Calculated properties

Task: estimate the transition-state theory on rev-vdW-DF2//r2SCAN+rVV10 (no better than guessing on published processes) result for the initial uptake of MoCl5 after the inhibitor pinacolborane (100 Pa; a layer with a one-molecule gap in each cell wherever it stays) on Mo(110) (clean) vs. a-SiO2 (4.1 OH nm⁻²) (precursor at 10 Pa) (remark: this method missed its lab check on sticking probabilities; first steps on ideal surfaces, not a film's selectivity; one patch of a glass that a learned potential made; the slab has a lower form; this approach missed its lab check on selectivity; uptake on Mo(110) is rough; uptake on SiO2 is rough).
Answer: log10 of the ratio of the uptake rate on Mo(110) to that on SiO2 at 250 °C 2.0, log10 of the ratio of the uptake rate on Mo(110) to that on SiO2 at 400 °C 2.5 and log10 of the ratio of the uptake rate on Mo(110) to that on SiO2 at 550 °C 2.8